{"compound": "low-density a-InGaZnO4 (ρ = 5.24 g/cm³)", "system": "O atom (neighbours Ga at 1.82 Å (which has 3 O), Zn at 1.86 Å (3 O), In at 2.24 Å (5 O); 2.65 Å from the defect) at an O vacancy holding one H (charge +1; as H on metal; the missing O was bonded to 2 Ga and 2 Zn; nearest metals Ga at 1.8 Å, Ga at 1.9 Å, Zn at 2.6 Å, Zn at 3.3 Å and Zn at 3.6 Å)", "method": "HSE06 ΔSCF on r2SCAN geometries", "remark": "not checked against measurements; a learned potential made the glass; without the cell's charged background, about 0.2 eV higher per unit of positive charge", "core-electron binding energy shift ΔCEBE of O 1s from the O mean in the defect-free film [eV]": 0.41}
{"compound": "α-cristobalite SiO2(101) surface with 4.9 single silanol groups per nm²", "system": "O atom (in C6H19AlHfN3O2; bonded to H and Al; accepting an H bond from O) of the adsorbed product of the step Al-O-H* + Hf(NMe2)4 → Al-O-Hf(NMe2)3* + HNMe2 (earlier: AlMe3 monomer binds at O-H and loses Me as CH4, then H2O replaces the grafted group's Me with OH, releasing CH4 (twice)), coverage = 0.61/nm2", "method": "HSE06 ΔSCF on r2SCAN+rVV10 geometries", "remark": "not checked against measurements; the product may have lower forms", "O 1s binding energy shift relative to O bonded to 2 H in gas-phase H2O [eV]": -2.01}